At the DFT (PBE) level, LiLaTe2 [Pnma] shows a density of 4.78 g/cm³, an energy relative to competing phases of 44 meV/atom and a cohesive energy of the solid of 4.02 eV per atom.

According to r2SCAN+U, orthorhombic RbFe4Pa3O12 [Amm2] has a largest atomic magnetic moment of 3.48 Bohr magnetons, a saturation magnetisation μ_0M_s of 0.00 T and a FM stabilisation energy against the most favourable competing order of -45 meV per magnetic atom.

According to DFT (r2SCAN), hexagonal WRe3C [P-6m2] has a density of 19.13 g/cm³, an energy relative to competing phases of 91 meV/atom, a cohesive energy of the solid of 7.62 eV per atom and an electronic DOS g(EF) of 0.62 per eV per atom.

According to DFT (r2SCAN), tetragonal Eu2OsH6 [I4/mmm] has a net magnetization of 1.56 μ_B/atom.

At the DFT (r2SCAN) level, Hf2V4H11 [R3] shows a formation energy from the elements of -0.28 eV per atom.

At the DFT (PBEsol) level, orthorhombic CaMnCr2O6 [Amm2] shows a largest atomic magnetic moment of 2.34 Bohr magnetons, a saturation magnetisation μ_0M_s of 0.30 T and a FM stabilisation energy against the most favourable competing order of -128 meV per magnetic atom.

According to PBE0, tetragonal CdClF [P4/nmm] has a net magnetization of 0.00 μ_B/atom.

At the DFT (r2SCAN) level, orthorhombic YThMo2N6 [Imm2] shows a formation energy from the elements of -1.12 eV per atom.

At the DFT (r2SCAN) level, monoclinic LuCu2ScS4 [Pc] shows a net magnetization of 0.00 μ_B/atom.

According to r2SCANh, NdVO4 [I41/amd] (remark: 4f levels left out) has a calculated band gap of 4.29 eV. Experimentally, NdVO4 (I41/amd) has a band gap of 3.72 eV (zircon, single crystal, optical absorption).

According to hybrid DFT (HSE06), cubic LiScRhBi [F-43m] has a calculated band gap of 0.56 eV.

At the r2SCAN+rVV10 level, hexagonal SrHfS2 [P63/mmc] shows a modulus of rigidity (G) of 61 GPa and a Young's modulus (Y) of 151 GPa.